First-principles data

Cu2BeCl4 [I-42m, tetragonal] / GFN1-xTB (tight binding) / conduction-band effective mass: 0.39 m₀
Al2Ga2S2TeSe3 [P1, triclinic] / MS1 / conduction-band effective mass: 0.32 m₀
Li2ReBr6 [P-31m] / rVV10 (remark: not the ground state; doubtful) / conduction-band effective mass: 2.18 m₀
Sc3LaO6 [R3, rhombohedral] / r2SCAN-L (remark: doubtful: the cell isn't fully relaxed) / conduction-band effective mass: 3.76 m₀
Mg2RaS3 [Immm, orthorhombic] / DFT-PBEsol / conduction-band effective mass: 0.42 m₀
Na4KI5 [Immm, orthorhombic] / WC / conduction-band effective mass: 0.28 m₀
SnHfS4 [C2/c, monoclinic], 2D slab, 1 ML / r2SCAN+D3(BJ) / conduction-band effective mass: 0.47 m₀
S [C2/c, monoclinic] / PBEsol+D3 / conduction-band effective mass: 0.38 m₀